Computed values

With HSE06+D3, we obtain for PbBi2Te2Se2 (space group R-3m) a theoretical smallest direct gap of 0.47 eV, a ρ of 8.24 g/cm^3 and an energy relative to competing phases of 0 meV/atom.
With r2SCAN+rVV10, we obtain for 2H-tantalum ditelluride a ρ of 8.75 g/cm^3, an energy relative to competing phases of 24 meV/atom and a total DOS at the Fermi energy of 0.15 per eV per atom. Measurements on TaTe2 (C2/m) find a density of 9.4 g/cm³.
With r2SCAN, for the best-conducting or the mean polarisation, we obtain for tetragonal Ca2Th4P5 (space group I4/mmm) a first plasmon energy Ep (best-conducting or mean polarisation) of 1.65 eV.
Calculations on Ca3Si2C2 (space group Cmcm) with HSE06 yield an E_form of -0.3 eV per atom.
Calculations on Sr3Mn2O7 (space group I4/mmm) with r2SCAN yield a shear modulus μ of 95 GPa and a Young's modulus of 237 GPa.
With r2SCAN, we obtain for orthorhombic Au2InGaTe4 (space group I222) a magnetic moment per atom of 0.0 μB/atom.
With r2SCAN, we obtain for monoclinic Rb4Hg3Zn3Ge2Se12 (space group C2/c) a bulk elastic modulus of 28 GPa.
With r2SCAN, we obtain for monoclinic SrLa2Nb2WO12 (space group P2_1/c) an E_form of -3.2 eV per atom.
With r2SCAN, we obtain for trigonal LuSc2N2 (space group P-3m1) a r2SCAN electron-phonon resistivity at 300 K in the lowest-resistivity direction of 14.74 μΩ·cm, a ρ_max/ρ_min over crystal directions in r2SCAN of 5.65, a resistivity due to phonon scattering at 77 K, calculated with Ziman's formula of 1.34 μΩ·cm, a r2SCAN phonon-limited TCR at 300 K of 0.456 % per K, a Drude mean free time of electrons at 300 K from the r2SCAN functional of 21.5 fs and a plasma energy ħω_p (r2SCAN) of 3.35 eV.
With r2SCAN, we obtain for monoclinic ZnSi2PN5 (space group Cm) an average volume per atom of 11 Å³/atom.
Calculations on WBO3 (space group P6322) with r2SCAN+U (remark: without scattering by spins) yield a κL along a at 300 K (BTE, r2SCAN+U) of 27.15 W/m-K, a lattice contribution to the thermal conductivity along b at 300 K (Peierls–Boltzmann equation, r2SCAN with a Hubbard U correction) of 27.15 W/m-K, a r²SCAN+U Boltzmann transport lattice thermal conductivity κ_lat along [001] at 300 K of 29.18 W/m-K, a maximum directional κL at 300 K from the r2SCAN+U phonon Boltzmann transport equation of 29.18 W/m-K and a directionally averaged isotopically pure lattice thermal conductivity κ_lat at 300 K from the Boltzmann transport equation with r²SCAN+U of 28.56 W/m-K.
Calculations on tetragonal CaNiBN (space group P4/nmm) with r2SCAN yield a 300 K resistivity of 8-nm-wide square nanowires calculated with the r²SCAN functional of 53.2 μΩ·cm.
Calculations on orthorhombic YSiHBrF3 (space group Cmcm) with r2SCAN yield an E_form of -2.7 eV per atom.
With Boltzmann equation in r2SCAN+rVV10, we obtain for cubic aluminum antimonide (AlSb) (space group F-43m) (temperature: 300) an average κ_lat (r2SCAN+vdW, 300 K) of 56.1 W/m-K, a 300 K lattice thermal conductivity (LTC) in the lowest-κ direction from r2SCAN Boltzmann transport calculations of 56.14 W/m-K, a ratio of largest to smallest principal lattice thermal conductivity at 300 K from the phonon Boltzmann equation at the r²SCAN level of 1.00, a mean relative phonon linewidth at 300 K (BTE, r2SCAN) of 0.18 % and an off-diagonal share of the lattice thermal conductivity at 300 K from r2SCAN Boltzmann transport of 0.57 %. In the lab, it shows a thermal conductivity of 60 W/(m K) (sphalerite, 300 K).
With r2SCAN, we obtain for cubic Sc2MoN4 (space group Fd-3m) an E_form of -1.3 eV per atom.
With r2SCAN+rVV10, we obtain for Ge2SeS (space group Pmc21) an E_form of -0.2 eV per atom.
Calculations on LuCuZn2Te4 (space group R3m) with an optimally tuned hybrid (PBE-based) yield a Wannier spread Ω of the orbital used for tuning of 3.21 Å².
Calculations on hexagonal Sc2BeSi3 (space group P6/mmm) (spin-orbit: if heavy) with phonons alone in r2SCAN, at 300 K yield a phonon contribution to the electrical resistivity at 300 K at the r2SCAN level, with any spin-orbit coupling (SOC) correction included of 20.74 μΩ·cm and a r2SCAN electron mean free path at 300 K, including any spin-orbit correction of 16.5 nm.
Calculations on monoclinic cesium aluminate (CsAlO2) (space group P2/m) with r2SCAN0 yield an ε∞ of 2.80, a wavenumber of the lowest optical phonon at the Γ point of 36 cm-1 and an ω_max(Γ) with LO–TO splitting of 947 cm-1.
With r2SCAN, we obtain for the (211) surface plane of cubic Ba2Pb (space group Fm-3m) a surface energy per unit area of 0.4 J/m^2.
With r2SCAN, we obtain for the (21-1) surface plane of monoclinic LaY7O12 (space group C2/c) a surface energy per unit area of 1.0 J/m^2.
With r2SCAN, we obtain for rhombohedral BaCaCd2Sn2P4 (space group R3m) a shear modulus μ of 35 GPa and a Young's modulus of 85 GPa.
With r2SCAN, we obtain for monoclinic MgMo5O8 (space group P2_1/c) a ρ of 6.51 g/cm^3, an energy relative to competing phases of 60 meV/atom and a cohesive energy of 5.73 eV per atom.
Calculations on monoclinic Gd2CuMnO6 (space group P2_1/m) with HSE06, on the structure from r2SCAN+U, of the electrons alone, at long wavelengths yield an optical index n of 2.355 and a birefringence magnitude of 0.114.